Relaxed structures from a DFT study of Y on Hf's site next to interstitial Li in HfO2 (P21/c)

They can include metastable forms and reference structures, such as a clean host or a free molecule. Learned potentials proposed many of the starting structures, and made any amorphous part.

A periodic cell (Hf47LiO96Y), relaxed in HSE06:
145
Lattice="-4.2463 10.3485 -5.2284 4.2463 10.3485 5.2284 11.134 -5.1742 -5.2284" pbc="T T T"
Hf 7.801 7.571 -8.918
O 6.234 6.443 -7.962
O 6.685 3.927 -7.728
O 6.684 9.105 -7.715
O 8.516 1.728 -7.03
O 3.403 6.875 -7.048
O 8.538 6.916 -7.033
Hf 5.115 2.807 -6.755
Hf 5.105 7.961 -6.766
Hf -0.017 7.976 -6.749
Hf 7.345 0.217 -6.317
Hf 2.208 5.385 -6.31
Hf 7.351 5.393 -6.321
Hf 2.229 10.548 -6.32
Hf 7.217 10.563 -6.248
O 9.065 9.55 -6.087
O 9.067 -0.867 -6.032
O 3.936 4.307 -6.033
O 9.07 4.316 -6.043
O -1.214 9.472 -6.014
O 3.954 9.472 -6.024
O 5.78 6.512 -5.357
O 0.645 11.655 -5.35
O 10.899 -3.835 -5.338
O 5.786 1.345 -5.349
O 10.912 1.33 -5.329
O 0.644 6.492 -5.325
O 10.891 6.502 -5.34
O 5.723 11.692 -5.312
O 10.884 11.701 -5.325
O 6.258 3.852 -5.128
O 1.115 9.003 -5.115
O 6.246 9.021 -5.109
O 8.087 0.864 -4.427
O 8.084 6.039 -4.428
O 2.965 6.055 -4.43
O 2.95 11.186 -4.42
O 8.051 11.216 -4.411
O -2.151 11.266 -4.425
Hf 4.68 4.96 -4.152
Hf -0.453 10.129 -4.15
Hf 9.796 -0.221 -4.139
Hf 9.804 4.96 -4.145
Hf 4.659 10.12 -4.116
Hf 9.794 10.156 -4.144
Hf 9.798 15.322 -4.133
Hf 6.909 2.375 -3.716
Hf 12.023 2.375 -3.707
Hf 1.76 7.53 -3.697
Hf 6.905 7.545 -3.708
Hf 12.022 7.549 -3.698
Hf 1.796 12.696 -3.703
Hf 6.893 12.737 -3.674
Hf 12.024 12.723 -3.697
O 8.628 -1.727 -3.423
O 8.634 3.444 -3.441
O 3.499 3.456 -3.431
O -1.64 8.635 -3.416
O 3.475 8.628 -3.406
O 8.631 8.636 -3.443
O 3.523 13.762 -3.435
O 8.62 13.813 -3.414
O -1.632 13.914 -3.369
O 5.345 6.431 -2.759
O 5.336 1.25 -2.738
O 10.444 1.25 -2.71
O 0.188 6.428 -2.716
O 10.453 6.43 -2.728
O 0.19 11.609 -2.728
O 5.328 11.589 -2.711
O 10.449 11.606 -2.727
O 5.331 16.766 -2.722
O 5.875 -1.259 -2.485
O 0.679 3.926 -2.493
O 5.818 3.91 -2.534
O 10.941 3.915 -2.508
O 0.67 9.091 -2.507
O 5.809 9.081 -2.52
O 10.935 9.101 -2.509
O 0.733 14.235 -2.54
O 5.808 14.257 -2.487
Li -1.693 15.792 -2.339
O 2.528 1.696 -1.836
O 7.642 1.712 -1.818
O 12.739 1.698 -1.791
O 2.508 6.865 -1.808
O 7.655 6.902 -1.828
O 12.766 6.886 -1.815
O 2.522 12.036 -1.82
O 7.643 12.073 -1.803
O 2.525 17.21 -1.724
Hf 4.256 2.763 -1.57
Hf -0.895 2.799 -1.53
Hf 9.364 2.8 -1.541
Hf -0.894 7.975 -1.53
Hf 4.226 7.977 -1.537
Hf 9.369 7.987 -1.534
Hf -0.86 13.136 -1.533
Hf 4.231 13.146 -1.523
Hf 1.329 0.236 -1.082
Hf 1.335 5.376 -1.07
Hf 6.506 5.382 -1.126
Hf 11.575 5.393 -1.081
Hf 1.324 10.554 -1.089
Hf 6.448 10.557 -1.086
Hf 1.338 15.737 -1.08
O 8.222 4.303 -0.856
O 3.047 4.247 -0.815
O 13.289 4.306 -0.785
O 2.993 9.44 -0.793
O 8.174 9.47 -0.807
O 3.04 14.623 -0.787
O 4.859 6.443 -0.201
O 10.013 6.514 -0.115
O 4.878 11.699 -0.108
O 5.418 3.782 0.046
O 5.294 9.084 0.034
O 0.243 3.844 0.124
O 10.507 3.837 0.11
O 0.231 9.01 0.112
O 10.5 9.022 0.103
O 0.209 14.186 0.098
O 5.367 14.198 0.119
O 0.234 19.382 0.131
O 7.208 5.929 0.756
O 12.327 6.055 0.801
O 2.063 11.229 0.795
O 7.199 11.216 0.793
O 2.047 16.364 0.835
Hf 3.925 4.922 0.946
O 2.101 6.011 0.852
Hf 8.916 4.952 1.074
Hf 3.774 10.144 1.08
Hf 8.932 10.134 1.083
Hf 3.787 15.304 1.093
Hf 11.134 7.55 1.531
Y 6.009 7.57 1.517
Hf 6.018 12.719 1.517
O 2.594 8.63 1.823
O 2.606 13.803 1.818
O 7.843 8.66 1.855
O 4.443 11.633 2.494
O 4.285 6.315 2.565
O 4.847 9.155 2.766
Hf 3.354 8.025 3.726

A periodic cell (Hf47LiO96Y), relaxed in DD-r2SCAN (22% exact exchange):
145
Lattice="-4.2408 10.328 -5.2028 4.2408 10.328 5.2028 11.0645 -5.164 -5.2028" pbc="T T T"
Hf 7.732 7.56 -8.872
O 6.171 6.43 -7.915
O 6.635 3.924 -7.693
O 6.633 9.092 -7.678
O 8.437 1.748 -6.974
O 3.349 6.887 -6.991
O 8.459 6.924 -6.977
Hf 5.071 2.8 -6.719
Hf 5.06 7.945 -6.729
Hf -0.037 7.959 -6.712
Hf 7.288 0.216 -6.285
Hf 2.176 5.374 -6.277
Hf 7.293 5.38 -6.287
Hf 2.196 10.527 -6.287
Hf 7.16 10.542 -6.213
O 9.008 9.548 -6.066
O 9.019 -0.841 -6.019
O 3.913 4.323 -6.021
O 9.022 4.331 -6.028
O -1.211 9.478 -6.002
O 3.932 9.48 -6.011
O 10.821 -3.824 -5.304
O 5.735 1.346 -5.316
O 10.837 1.331 -5.294
O 0.617 6.484 -5.291
O 5.729 6.502 -5.323
O 10.812 6.495 -5.306
O 0.618 11.637 -5.317
O 5.672 11.673 -5.277
O 10.808 11.683 -5.291
O 6.217 3.843 -5.106
O 1.1 8.986 -5.092
O 6.202 9.001 -5.084
O 8.018 0.843 -4.383
O 2.921 6.024 -4.388
O 8.014 6.006 -4.382
O 2.904 11.142 -4.375
O -2.169 11.226 -4.382
O 7.983 11.176 -4.367
Hf 9.736 -0.216 -4.115
Hf 4.645 4.956 -4.13
Hf 9.743 4.956 -4.121
Hf -0.462 10.115 -4.127
Hf 4.623 10.105 -4.091
Hf 9.733 10.141 -4.12
Hf 9.737 15.296 -4.109
Hf 6.862 2.375 -3.696
Hf 11.95 2.377 -3.687
Hf 1.737 7.52 -3.677
Hf 6.858 7.535 -3.687
Hf 11.949 7.54 -3.678
Hf 1.775 12.676 -3.684
Hf 6.845 12.717 -3.653
Hf 11.952 12.703 -3.677
O 8.59 -1.743 -3.422
O 3.485 3.43 -3.432
O 8.597 3.416 -3.44
O -1.629 8.599 -3.415
O 3.462 8.591 -3.406
O 8.591 8.6 -3.44
O 3.512 13.712 -3.437
O 8.581 13.766 -3.413
O -1.626 13.87 -3.365
O 5.296 1.247 -2.718
O 10.377 1.247 -2.688
O 0.171 6.415 -2.695
O 5.303 6.418 -2.738
O 10.386 6.417 -2.706
O 0.172 11.587 -2.708
O 5.286 11.565 -2.689
O 10.382 11.583 -2.706
O 5.289 16.732 -2.7
O 5.844 -1.25 -2.475
O 0.673 3.923 -2.483
O 5.786 3.908 -2.524
O 10.886 3.911 -2.498
O 0.664 9.078 -2.497
O 5.777 9.068 -2.509
O 10.879 9.087 -2.5
O 0.726 14.213 -2.531
O 5.776 14.234 -2.478
Li -1.716 15.772 -2.352
O 2.494 1.717 -1.807
O 7.582 1.735 -1.786
O 12.661 1.709 -1.767
O 2.474 6.873 -1.779
O 7.593 6.915 -1.793
O 12.681 6.896 -1.784
O 2.487 12.037 -1.79
O 7.583 12.074 -1.772
O 2.489 17.202 -1.69
Hf 4.23 2.756 -1.56
Hf -0.895 2.792 -1.519
Hf 9.313 2.794 -1.529
Hf -0.894 7.958 -1.518
Hf 4.2 7.96 -1.527
Hf 9.318 7.97 -1.523
Hf -0.864 13.113 -1.522
Hf 4.205 13.119 -1.512
Hf 1.315 0.234 -1.075
Hf 1.323 5.364 -1.062
Hf 6.469 5.37 -1.12
Hf 11.512 5.381 -1.073
Hf 1.309 10.534 -1.082
Hf 6.411 10.536 -1.078
Hf 1.324 15.705 -1.073
O 8.198 4.325 -0.872
O 3.042 4.26 -0.826
O 13.233 4.317 -0.796
O 2.988 9.446 -0.806
O 8.147 9.477 -0.82
O 3.036 14.618 -0.801
O 4.829 6.436 -0.196
O 9.955 6.505 -0.105
O 4.845 11.68 -0.1
O 5.397 3.773 0.042
O 5.271 9.069 0.032
O 0.246 3.836 0.122
O 10.46 3.828 0.107
O 0.235 8.993 0.109
O 10.455 9.004 0.1
O 0.213 14.16 0.095
O 5.345 14.17 0.116
O 0.239 19.344 0.128
O 7.153 5.888 0.777
O 12.252 6.023 0.819
O 2.037 11.188 0.812
O 7.149 11.173 0.812
Hf 3.912 4.915 0.945
O 2.081 5.984 0.868
O 2.022 16.312 0.853
Hf 8.876 4.948 1.073
Hf 3.758 10.13 1.078
Hf 8.892 10.119 1.08
Hf 3.771 15.28 1.091
Hf 11.081 7.541 1.526
Y 5.982 7.56 1.509
Hf 5.99 12.7 1.512
O 2.599 8.596 1.799
O 7.832 8.617 1.826
O 2.611 13.757 1.793
O 4.42 11.611 2.489
O 4.264 6.303 2.557
O 4.834 9.142 2.751
Hf 3.349 8.007 3.71

A periodic cell (Hf47LiO96Y), relaxed in r2SCAN:
145
Lattice="-4.2421 10.3633 -5.2226 4.2421 10.3633 5.2226 11.0983 -5.1817 -5.2226" pbc="T T T"
Hf 7.763 7.581 -8.908
O 6.195 6.452 -7.948
O 6.666 3.938 -7.72
O 6.665 9.124 -7.706
O 8.47 1.754 -6.998
O 3.37 6.91 -7.015
O 8.492 6.947 -7.002
Hf 5.084 7.976 -6.753
Hf 5.094 2.815 -6.742
Hf -0.024 7.991 -6.736
Hf 7.313 0.221 -6.31
Hf 2.189 5.397 -6.302
Hf 7.319 5.404 -6.313
Hf 2.21 10.568 -6.312
Hf 7.183 10.582 -6.238
O 9.05 4.346 -6.054
O 9.036 9.579 -6.09
O 9.047 -0.844 -6.044
O 3.93 4.338 -6.046
O -1.206 9.51 -6.027
O 3.949 9.512 -6.036
O 10.851 -3.836 -5.326
O 10.866 1.336 -5.317
O 5.753 1.352 -5.338
O 0.624 6.506 -5.314
O 5.747 6.525 -5.346
O 10.842 6.518 -5.328
O 0.625 11.676 -5.339
O 5.689 11.715 -5.299
O 10.838 11.724 -5.313
O 6.243 3.856 -5.123
O 1.114 9.016 -5.11
O 6.228 9.031 -5.102
O 8.045 0.846 -4.398
O 2.937 6.044 -4.402
O 8.041 6.027 -4.397
O 2.92 11.18 -4.389
O 8.01 11.215 -4.382
O -2.165 11.264 -4.397
Hf 9.766 -0.221 -4.13
Hf 4.664 4.968 -4.143
Hf 9.774 4.968 -4.135
Hf -0.455 10.144 -4.141
Hf 4.643 10.135 -4.105
Hf 9.763 10.17 -4.134
Hf 9.768 15.343 -4.123
Hf 6.882 2.379 -3.711
Hf 11.981 2.38 -3.703
Hf 1.745 7.541 -3.693
Hf 6.878 7.556 -3.703
Hf 11.98 7.561 -3.694
Hf 1.783 12.714 -3.699
Hf 11.983 12.742 -3.692
Hf 6.865 12.756 -3.669
O 8.62 3.428 -3.456
O 8.615 8.63 -3.454
O 3.523 13.759 -3.452
O 8.613 -1.749 -3.437
O 3.497 3.442 -3.446
O -1.629 8.628 -3.431
O 3.474 8.62 -3.421
O 8.604 13.813 -3.428
O -1.624 13.915 -3.382
O 5.316 6.44 -2.751
O 5.308 1.252 -2.73
O 10.401 1.251 -2.701
O 0.172 6.436 -2.707
O 10.41 6.439 -2.719
O 0.174 11.625 -2.72
O 5.299 11.604 -2.702
O 10.406 11.622 -2.718
O 5.302 16.789 -2.713
O 5.866 -1.253 -2.483
O 0.682 3.937 -2.491
O 5.807 3.922 -2.531
O 10.918 3.926 -2.506
O 0.673 9.109 -2.505
O 5.799 9.099 -2.516
O 10.912 9.119 -2.507
O 0.737 14.261 -2.539
O 5.797 14.283 -2.485
Li -1.716 15.829 -2.361
O 2.504 1.723 -1.811
O 7.605 1.741 -1.791
O 12.691 1.719 -1.77
O 2.484 6.897 -1.784
O 7.616 6.939 -1.798
O 12.715 6.919 -1.789
O 2.498 12.078 -1.795
O 7.605 12.115 -1.776
O 2.501 17.26 -1.694
Hf 4.244 2.77 -1.564
Hf -0.893 2.807 -1.523
Hf 9.339 2.808 -1.534
Hf -0.892 7.99 -1.523
Hf 4.213 7.992 -1.531
Hf 9.344 8.003 -1.527
Hf -0.861 13.162 -1.526
Hf 4.219 13.169 -1.517
Hf 1.319 0.24 -1.08
Hf 1.326 5.388 -1.068
Hf 6.485 5.393 -1.126
Hf 11.537 5.405 -1.079
Hf 1.312 10.574 -1.089
Hf 6.426 10.577 -1.084
Hf 1.327 15.763 -1.078
O 8.216 4.339 -0.878
O 3.048 4.275 -0.831
O 13.263 4.333 -0.801
O 2.994 9.479 -0.812
O 8.165 9.51 -0.825
O 3.043 14.668 -0.805
O 4.836 6.458 -0.198
O 9.974 6.529 -0.108
O 4.853 11.721 -0.102
O 5.414 3.785 0.043
O 5.286 9.1 0.034
O 0.249 3.848 0.124
O 10.488 3.841 0.109
O 0.239 9.023 0.111
O 10.482 9.034 0.102
O 0.217 14.208 0.097
O 5.362 14.218 0.118
O 0.242 19.409 0.131
O 7.171 5.909 0.781
O 12.281 6.044 0.824
O 2.042 11.226 0.817
O 7.166 11.212 0.817
Hf 3.923 4.927 0.95
O 2.085 6.005 0.872
O 2.028 16.368 0.859
Hf 8.897 4.96 1.079
Hf 8.913 10.15 1.087
Hf 3.766 10.161 1.083
Hf 3.78 15.327 1.097
Y 5.99 7.581 1.516
Hf 11.102 7.562 1.531
Hf 6 12.738 1.515
O 2.601 8.624 1.803
O 7.844 8.647 1.832
O 2.613 13.804 1.797
O 4.423 11.65 2.496
O 4.269 6.323 2.566
O 4.844 9.174 2.764
Hf 3.351 8.039 3.727
